With MACE-MPA-0 (machine-learned potential), we obtain for TiBiAl2O6 in R32 (remark: without LO-TO splitting) a highest-frequency Γ mode without LO–TO splitting of 748 cm⁻¹.